[r2SCAN meta-GGA] amorphous indium gallium zinc oxide (In:Ga:Zn = 10:1:1 in atomic ratio) with interstitial hydrogen, charge state q = -1, hydroxyl with r(O–Zn) = 2.14 Å, r(O–In) = 2.24, 2.38 Å and r(H···O) = 1.8 Å to the next O (remark: a learned potential made the glass; this method's wavenumbers just missed their lab check): harmonic O–H bond-stretching wavenumber = 3246 1/cm, R_O-H = 0.988 Å, QB(H) = 0.60 e
[r2SCAN meta-GGA] amorphous indium gallium zinc oxide (In:Ga:Zn = 2:2:1 in atomic ratio) with interstitial hydrogen, q = +1, hydroxyl with O–Ga = 1.86 Å and O–In = 2.09 Å, next O at 1.44 Å from H (remark: a learned potential made the glass; this method's wavenumbers just missed their lab check): harmonic O–H bond-stretching wavenumber = 2375 1/cm, R_O-H = 1.034 Å, QB(H) = 0.64 e
[r2SCAN meta-GGA] hydrogen interstitial defect in a-In-Zn-O, In/Zn = 2/1, charge state q = +1, hydroxyl with r(O–Zn) = 2.12 Å, r(O–In) = 2.13, 2.25 Å and r(H···O) = 1.52 Å to the next O (remark: a learned potential made the glass; this method's wavenumbers just missed their lab check): harmonic O–H bond-stretching wavenumber = 2585 1/cm, R_O-H = 1.023 Å, QB(H) = 0.64 e
[r2SCAN meta-GGA] hydrogen interstitial defect in a-In-Ga-O, In/Ga = 1/2, q = +1, hydroxyl with O–Ga = 1.85 Å and O–In = 2.20 Å, next O at 1.59 Å from H (remark: a learned potential made the glass; this method's wavenumbers just missed their lab check): harmonic O–H bond-stretching wavenumber = 2941 1/cm, R_O-H = 1.003 Å, QB(H) = 0.63 e
[r2SCAN meta-GGA] hydrogen interstitial defect in a-Ga-Zn-O, Ga/Zn = 2/1, charge state q = +1, hydroxyl with r(O–Ga) = 1.90 Å, r(O–Zn) = 2.11, 2.14 Å and r(H···O) = 1.6 Å to the next O (remark: a learned potential made the glass; this method's wavenumbers just missed their lab check): harmonic O–H bond-stretching wavenumber = 2986 1/cm, R_O-H = 1.001 Å, QB(H) = 0.61 e
[r2SCAN meta-GGA] amorphous indium gallium zinc oxide (In:Ga:Zn = 1:3:2 in atomic ratio) with interstitial hydrogen, charge -1 (hydroxyl), O–Ga bond lengths 1.98 and 2.14 Å, O–In 2.26 Å, H to next O 2.22 Å (remark: a learned potential made the glass; this method's wavenumbers just missed their lab check): harmonic O–H bond-stretching wavenumber = 3611 1/cm, R_O-H = 0.973 Å, QB(H) = 0.61 e
[r2SCAN meta-GGA] hydrogen interstitial defect in a-In-Ga-O, In/Ga = 1/5, charge +1, hydroxyl O bonded to Ga at 1.87 and 2.06 Å, next O at 1.96 Å from H (remark: a learned potential made the glass; this method's wavenumbers just missed their lab check): harmonic O–H bond-stretching wavenumber = 3584 1/cm, R_O-H = 0.972 Å, QB(H) = 0.60 e
[r2SCAN meta-GGA] interstitial H in amorphous InGaZnO4 (cooled at 3 K/ps), charge -1, as a hydroxyl whose O is bonded to Ga at 1.95 Å, In at 2.14 Å, with the next O 1.66 Å from H (remark: a learned potential made the glass; this method's wavenumbers just missed their lab check): harmonic O–H bond-stretching wavenumber = 3294 1/cm, R_O-H = 0.983 Å, QB(H) = 0.61 e
[r2SCAN meta-GGA] hydrogen interstitial defect in a-Ga-Zn-O, Ga/Zn = 1/1, q = +1, hydroxyl with O–Ga = 1.87 Å and O–Zn = 2.00 Å, next O at 2.48 Å from H (remark: a learned potential made the glass; this method's wavenumbers just missed their lab check): harmonic O–H bond-stretching wavenumber = 3746 1/cm, R_O-H = 0.966 Å, QB(H) = 0.60 e
[r2SCAN meta-GGA] interstitial H in non-crystalline In2O3, q = +1, H attached to an O that binds In at 2.17 Å, 2.21 Å and 2.38 Å, with the second-nearest O 2.35 Å from H (remark: a learned potential made the glass; this method's wavenumbers just missed their lab check): harmonic O–H bond-stretching wavenumber = 3681 1/cm, R_O-H = 0.971 Å, QB(H) = 0.60 e
[r2SCAN meta-GGA] amorphous indium gallium zinc oxide (In:Ga:Zn = 1:4:1 in atomic ratio) with interstitial hydrogen, q = -1, hydroxyl with O–Ga = 1.87 Å and O–In = 2.30 Å, next O at 1.79 Å from H (remark: a learned potential made the glass; this method's wavenumbers just missed their lab check): harmonic O–H bond-stretching wavenumber = 3398 1/cm, R_O-H = 0.980 Å, QB(H) = 0.60 e
[r2SCAN meta-GGA] interstitial H in non-crystalline Ga2O3, charge +1, hydroxyl O bonded to Ga at 1.87 and 1.91 Å, next O at 1.73 Å from H (remark: a learned potential made the glass; this method's wavenumbers just missed their lab check): harmonic O–H bond-stretching wavenumber = 3482 1/cm, R_O-H = 0.975 Å, QB(H) = 0.63 e
[r2SCAN meta-GGA] amorphous indium gallium zinc oxide (In:Ga:Zn = 2:1:2 in atomic ratio) with interstitial hydrogen, charge state q = +1, hydroxyl with r(O–Zn) = 2.07 Å, r(O–In) = 2.27, 2.37 Å and r(H···O) = 2.46 Å to the next O (remark: a learned potential made the glass; this method's wavenumbers just missed their lab check): harmonic O–H bond-stretching wavenumber = 3684 1/cm, R_O-H = 0.970 Å, QB(H) = 0.57 e
[r2SCAN meta-GGA] hydrogen interstitial defect in a-In-Zn-O, In/Zn = 1/1, q = -1, H attached to an O that binds Zn at 1.99 Å, 2.02 Å and 2.08 Å, with the second-nearest O 2.55 Å from H (remark: a learned potential made the glass; this method's wavenumbers just missed their lab check): harmonic O–H bond-stretching wavenumber = 3244 1/cm, R_O-H = 0.985 Å, QB(H) = 0.49 e
[r2SCAN meta-GGA] amorphous indium gallium zinc oxide (In:Ga:Zn = 5:1:6 in atomic ratio) with interstitial hydrogen, charge state q = -1, hydroxyl with r(O–Zn) = 1.99 Å, r(O–In) = 2.28, 2.38 Å and r(H···O) = 2.18 Å to the next O (remark: a learned potential made the glass; this method's wavenumbers just missed their lab check): harmonic O–H bond-stretching wavenumber = 3588 1/cm, R_O-H = 0.975 Å, QB(H) = 0.58 e
[r2SCAN meta-GGA] amorphous indium gallium zinc oxide (In:Ga:Zn = 2:3:1 in atomic ratio) with interstitial hydrogen, charge -1, hydroxyl O bonded to Ga at 1.84 and 2.01 Å, next O at 1.95 Å from H (remark: a learned potential made the glass; this method's wavenumbers just missed their lab check): harmonic O–H bond-stretching wavenumber = 3541 1/cm, R_O-H = 0.974 Å, QB(H) = 0.62 e
[r2SCAN meta-GGA] interstitial H in amorphous In-Ga oxide (In:Ga = 1:1), charge +1, as a hydroxyl whose O is bonded to In at 2.26 Å, In at 2.28 Å, In at 2.33 Å, with the next O 1.89 Å from H (remark: a learned potential made the glass; this method's wavenumbers just missed their lab check): harmonic O–H bond-stretching wavenumber = 3451 1/cm, R_O-H = 0.980 Å, QB(H) = 0.60 e
[r2SCAN meta-GGA] amorphous indium gallium zinc oxide (In:Ga:Zn = 3:1:2 in atomic ratio) with interstitial hydrogen, charge state q = +1, hydroxyl with r(O–Zn) = 2.14 Å, r(O–In) = 2.15, 2.57 Å and r(H···O) = 1.8 Å to the next O (remark: a learned potential made the glass; this method's wavenumbers just missed their lab check): harmonic O–H bond-stretching wavenumber = 3449 1/cm, R_O-H = 0.979 Å, QB(H) = 0.59 e
[r2SCAN meta-GGA] amorphous indium gallium zinc oxide (In:Ga:Zn = 2:1:1 in atomic ratio) with interstitial hydrogen, q = -1, hydroxyl with O–Ga = 1.93 Å and O–In = 2.08 Å, next O at 1.97 Å from H (remark: a learned potential made the glass; this method's wavenumbers just missed their lab check): harmonic O–H bond-stretching wavenumber = 3454 1/cm, R_O-H = 0.979 Å, QB(H) = 0.61 e
[r2SCAN meta-GGA] hydrogen interstitial defect in a-In-Zn-O, In/Zn = 1/2, charge +1, hydroxyl O bonded to In at 2.15 and 2.16 Å, next O at 1.61 Å from H (remark: a learned potential made the glass; this method's wavenumbers just missed their lab check): harmonic O–H bond-stretching wavenumber = 2888 1/cm, R_O-H = 1.005 Å, QB(H) = 0.61 e
[r2SCAN meta-GGA] amorphous indium gallium zinc oxide (In:Ga:Zn = 3:2:1 in atomic ratio) with interstitial hydrogen, q = -1, H attached to an O that binds In at 2.17 Å, 2.19 Å and 2.34 Å, with the second-nearest O 1.71 Å from H (remark: a learned potential made the glass; this method's wavenumbers just missed their lab check): harmonic O–H bond-stretching wavenumber = 3143 1/cm, R_O-H = 0.992 Å, QB(H) = 0.60 e
[r2SCAN meta-GGA] hydrogen interstitial defect in a-In-Ga-O, In/Ga = 3/1, charge state q = +1, hydroxyl with r(O–Ga) = 2.12 Å, r(O–In) = 2.23, 2.25 Å and r(H···O) = 1.89 Å to the next O (remark: a learned potential made the glass; this method's wavenumbers just missed their lab check): harmonic O–H bond-stretching wavenumber = 3323 1/cm, R_O-H = 0.989 Å, QB(H) = 0.61 e
[r2SCAN meta-GGA] amorphous indium gallium zinc oxide (In:Ga:Zn = 4:2:3 in atomic ratio) with interstitial hydrogen, q = +1, H attached to an O that binds In at 2.23 Å, 2.26 Å and 2.31 Å, with the second-nearest O 1.82 Å from H (remark: a learned potential made the glass; this method's wavenumbers just missed their lab check): harmonic O–H bond-stretching wavenumber = 3156 1/cm, R_O-H = 0.995 Å, QB(H) = 0.61 e
[r2SCAN meta-GGA] amorphous indium gallium zinc oxide (In:Ga:Zn = 1:3:6 in atomic ratio) with interstitial hydrogen, charge -1, hydroxyl O bonded to In at 2.06 and 2.18 Å, next O at 1.6 Å from H (remark: a learned potential made the glass; this method's wavenumbers just missed their lab check): harmonic O–H bond-stretching wavenumber = 2986 1/cm, R_O-H = 1.000 Å, QB(H) = 0.62 e